Calculated properties

orthorhombic TaWO5 in Pba2 / r2SCAN+U / ΔEf: -2.62 eV atom⁻¹
Nb8Ge in Fmmm / r2SCAN / ΔEf: -0.08 eV atom⁻¹